Within PBEsol ΔSCF on r2SCAN+rVV10 geometries, a C atom (in C5H9N2, which has no bond to the surface; bonded to H and 2 N) of reacted 1,3-dimethylimidazol-2-ylidene (turned into C5H9N2 (with H from the slab, with no bond to the surface)) on α-cristobalite SiO2(101) with 4.9 single silanols per nm² (coverage 0.61 per nm²) (remark: not checked against measurements; other products may be lower) is found to have a core-level C 1s binding-energy shift (relative to C bonded to 2 N in gaseous IMe) of 2.73 eV.
A C atom (in C4H10AlO; bonded to H, O and 2 C) of reacted AlMe2(OiPr) (split into C4H10AlFO (with F from the slab, on F) and CH3 (on Si)) on β-Si3N4(0001) with 6.0 F and 6.0 NH per nm² (0.67 nm⁻² coverage) was studied in r2SCAN ΔSCF on r2SCAN+rVV10 geometries (remark: not checked against measurements; other products may be lower), where its core-level C 1s binding-energy shift (relative to C bonded to H, O and 2 C in gaseous AlMe2(OiPr)) equals -0.62 eV, its initial-state part of the C 1s shift (relative to C bonded to H, O and 2 C in gaseous AlMe2(OiPr)) equals 0.08 eV and its final-state (screening) part of the C 1s shift (relative to C bonded to H, O and 2 C in gaseous AlMe2(OiPr)) equals -0.70 eV.